DFT results

With r²SCAN, we obtain for AuSnSb [P3m1] a softest optical mode frequency at q = 0 (negative if unstable) of 85.35 cm⁻¹.
Calculations on BrCl2Na3 [#164] with GGA-PBEsol yield a softest optical mode frequency at q = 0 (negative if unstable) of 72.41 cm⁻¹, an average high-frequency dielectric constant of 2.702, an orientationally averaged refractive index in the long-wavelength limit of 1.644 and a signed birefringence (nε − nω) of -0.006.
With SevenNet-l3i5 (machine-learned potential), we obtain for Co7Ge4Ni [#12] a softest optical mode frequency at q = 0 (negative if unstable) of 90.04 cm⁻¹.
With r²SCAN, we obtain for orthoenstatite-type GeMgO3 (-0.75% biaxial strain parallel to (001)) a softest optical mode frequency at q = 0 (negative if unstable) of 59.19 cm⁻¹.
Calculations on C14H14B2N2O12Pt [P-1] with rVV10 yield a softest optical mode frequency at q = 0 (negative if unstable) of 37.85 cm⁻¹.
With r²SCAN, we obtain for C2FeY [#129] (remark: doubtful) a softest optical mode frequency at q = 0 (negative if unstable) of 106.3 cm⁻¹.
Calculations on Ta8Ru3Zn [P4/mmm] with r²SCAN yield a softest optical mode frequency at q = 0 (negative if unstable) of 44.54 cm⁻¹.
Calculations on O12TaTi5 [#12] with PET-OMat-S (machine-learned potential) yield a softest optical mode frequency at q = 0 (negative if unstable) of 65.01 cm⁻¹.